Computed values

Q: What does HSE06 ΔSCF on r2SCAN geometries give for interstitial H next to interstitial H in Cu2O [Pn-3m] (charge 0, atom: Cu with 1 H at 1.56 Å, 1 O at 1.86 Å and 1 Cu at 2.44 Å, 1.6 Å from the defect) (remark: such values missed their lab check, which had only other elements)?
A: The core-level Cu 2p binding-energy shift (relative to the perfect crystal) is 0.56 eV.